ordered In0.75Ga0.25Se (space group I422); AM05 (remark: doubtful: it includes the strain energy of another functional's geometry); mixing energy relative to InSe and GaSe in the I4/mcm structure: 36.26 meV per atom